{"formula": "corundum (alumina)", "case": "Cl-Zr pair (ClO–ZrAl), charge 0, spin 1, about C1 symmetry, nucleus: O with 3 Al at 1.79 to 1.90 Å and 1 Zr at 2.11 Å, 2.11 Å from the atom with the most spin", "xc": "r²SCAN on HSE06 geometries", "remark": "the ground state is unsure", "e²qQ/h for ¹⁷O [MHz]": 2.24, "Voronoi spin population of the atom [electrons]": 0.090}
{"formula": "monoclinic HfO2", "sg": "P21/c", "case": "W on Hf's site next to Y on Hf's site, charge 0, spin 1/2, about C1 symmetry, nucleus: O with 1 W at 1.92 Å, 1 Hf at 2.10 Å and 1 Y at 2.34 Å, 1.92 Å from the atom with the most spin", "xc": "r²SCAN on HSE06 geometries", "e²qQ/h for ¹⁷O [MHz]": -2.93, "Voronoi spin population of the atom [electrons]": 0.042}